1. SnCoMg2 (P6_3/mmc), under biaxial strain of +0.5% in the (0001) plane: TPSS DOS near EF (about ±0.2 eV) 0.587 states/eV per atom